Calculated properties

crystal	symmetry	case	method	remark	result
α-quartz GeO2	P3_221, No. 154	-	DFT (PBE)	doubtful	harmonic mean of the directional hole effective masses 4.635 m0
palmierite-type Sr3P2O8	-	uniaxial ε_[11-20] = +2%, ε_⊥ = 0	WC	-	harmonic mean of the directional hole effective masses 1.915 m0; E(ε) − E(0) 2.623 meV atom⁻¹; applied uniaxial stress (σ > 0 for tension) 3.226 GPa
cubic ZrO2	Fm-3m, No. 225	at a pressure of 2.5 GPa	DFT (PBEsol)	-	harmonic mean of the directional hole effective masses 0.701 m0
cubic perovskite KZnF3	Pm-3m, No. 221	-	WC	doubtful	harmonic mean of the directional hole effective masses 1.266 m0
trigonal ordered Zn0.75Hg0.25S	P3m1, No. 156	-	DFT (PBEsol)	-	harmonic mean of the directional hole effective masses 0.407 m0
trigonal ordered Cd0.25Zn0.75Te	P3m1, No. 156	biaxially strained by -1.2% in the (0001) plane	DFT (PBEsol)	-	harmonic mean of the directional hole effective masses 0.234 m0; E(ε) − E(0) 2.777 meV atom⁻¹; average in-plane stress (tensile positive) -1.170 GPa
orthorhombic ordered Na0.25Rb0.75H	Pmmm, No. 47	-	DFT (PBE)	doubtful	harmonic mean of the directional hole effective masses 0.859 m0
GeSiO4	P21	-	DFT (r2SCAN)	doubtful	harmonic mean of the directional hole effective masses 2.829 m0
tetragonal KScO2	I4_1/amd, No. 141	-	vdW-DF	doubtful	harmonic mean of the directional hole effective masses 2.092 m0
KTlAl2F8	Cmmm	+1% biaxial strain in the (001) plane	revPBE	doubtful	harmonic mean of the directional hole effective masses 1.488 m0
hexagonal ScN	P6_3/mmc, No. 194	-	optB88-vdW	-	harmonic mean of the directional hole effective masses 0.347 m0
AgLiTa2O6	R3	-	DFT (PBE)	doubtful	harmonic mean of the directional hole effective masses 1.862 m0
GeSi2	P3m1	+2% uniaxial strain along [0001]	GFN1-xTB (tight binding)	-	harmonic mean of the directional hole effective masses 0.249 m0; E(ε) − E(0) 3.566 meV atom⁻¹; applied uniaxial stress (σ > 0 for tension) 2.496 GPa
CaH4ZnO4	-	two-dimensional (2D) nanosheet, -1% equibiaxial in-plane strain	rev-vdW-DF2	doubtful	harmonic mean of the directional hole effective masses 1.255 m0
orthorhombic ScLuAl2O6	Pmma, No. 51	at a pressure of 6 GPa	DFT (PBE)	-	harmonic mean of the directional hole effective masses 1.138 m0
ScGe2SbS5	P3m1	-	DFT (LDA)	-	harmonic mean of the directional hole effective masses 0.499 m0
cubic K2PtCl6	Fm-3m, No. 225	lattice fixed to that of K2PtBr6	DFT (PBE)	-	harmonic mean of the directional hole effective masses 3.193 m0
cubic WN2	Fd-3m, No. 227	uniaxial strain ε = +3% along [001]	DFT (PBEsol)	doubtful	harmonic mean of the directional hole effective masses 0.203 m0
triclinic RbAgIn2Br8	P-1, No. 2	at a pressure of 1 GPa	DFT (r2SCAN)	doubtful	harmonic mean of the directional hole effective masses 1.881 m0
rhombohedral ordered InGa0.5Al0.5O3	R3, No. 146	-	revPBE	-	harmonic mean of the directional hole effective masses 1.727 m0
trigonal Mg2ZnO3	P-3m1, No. 164	(11-20)-plane biaxial strain: +1%, cell clamped out of plane	PBEsol+D3	-	harmonic mean of the directional hole effective masses 1.067 m0
orthorhombic InB7N8	Cmm2, No. 35	-	PBE+D3(BJ)	doubtful	harmonic mean of the directional hole effective masses 0.695 m0
monoclinic Hf3SiO8	P2/m, No. 10	at a pressure of 10 GPa	DFT (r2SCAN)	-	harmonic mean of the directional hole effective masses 1.969 m0
PbSnO2	-	two-dimensional (2D) nanosheet, +1.6% equibiaxial in-plane strain	DFT (PBE)	-	harmonic mean of the directional hole effective masses 3.714 m0; average in-plane stress (tensile positive) 0.914 N/m